DFT results

- reaction Mo(CH2CHCH2)Cp(CO)* → MoCp(CO)* + CH2CHCH2* on Mo(321): RPBE//rev-vdW-DF2 ETS − EIS, with the adsorbed reactant as initial state 0.46 eV
- the reaction Ru(C2H4)Cp(CO)2* → RuCp(CO)2* + C2H4* on Ru(10-15): r2SCAN+rVV10//rev-vdW-DF2 (remark: the same calculation in rev-vdW-DF2 missed its lab check; the saddle is mainly another motion than the bond's breaking) ETS − EIS, with the adsorbed reactant as initial state 0.11 eV